Computed values

According to CCSD(T)//ωB97X-D3(BJ), the I-loss channel forming ZnH⁻ in DEA to gaseous ZnHI (remark: not checked against measurements) has a thermodynamic threshold (T = 0 K) of 2.60 eV.
At the LAK on r²SCAN geometries level, SiGe (F-43m) with C on 3.12% of the Si sites (7.3×10²⁰ cm⁻³) (ordered alloy, periodic array of neutral dopants, at the undoped r2SCAN lattice, no spin-orbit coupling) (remark: not checked against measurements) shows a conduction electron group velocity as a fraction of the undoped band's at the filling level for one electron per dopant atom, corrected for folding by the dopant superlattice of 0.88, a spectral weight of the unfolded conduction band at the level corresponding to one electron per dopant of 70 %, a C-projected weight of the conduction band at the EF expected for one electron per dopant of 5.3 % and a pre-doping CB weight on the replaced atom at EF for 1 e⁻ per dopant of 1.5 %.
According to r²SCAN+rVV10, bis(cyclopentadienyl)dimethylhafnium adsorbed on a full inhibitor layer of acetic acid (bound by AcOH → C2H3O2* + ½ H2; 7.4 per nm²), less one molecule per cell, on clean W(110) (slab cell with a surface area of 1.48 nm²) has a closest H···H contact between the adsorbed molecule and the inhibitor layer of 2.30 Å, a z(Hf, precursor) − z(top heavy atom, undisturbed layer) of 4.3 Å and a Bader net charge of the adsorbate of 0.00 e.
According to LAK on r²SCAN geometries, a Zn atom (bonded to 5 O; 3.84 Å from the defect) at an O vacancy (charge +2; the missing O was bonded to 3 In and 1 Ga; nearest metals Ga at 2.1 Å, In at 2.3 Å, In at 2.4 Å, In at 2.5 Å and Zn at 3.1 Å) in InGaZnO4 in the amorphous phase (remark: such values missed their lab check; a learned potential made the glass; includes a lasting rearrangement of the glass) has a zinc-67 quadrupolar coupling C_Q of 25.6 MHz.